| crystal | symmetry | functional | cell volume per atom [Å3/atom] |
|---|---|---|---|
| tetragonal AlIn2Sb3 | I-4m2, tetragonal | r²SCAN | 33.2 |